At the DFT (r2SCAN) level, In5Ga2PSb6 in R3m (-2% biaxial strain in the (0001) plane) shows a length of lattice vector a of 4.399 Å, a lattice parameter c of 77.89 Å, a density of 5.630 g/cm^3, an average nearest-neighbor distance of 2.678 Å, a shortest In nearest-neighbour distance of 2.643 Å and a longest In bond length in the first coordination shell of 2.842 Å.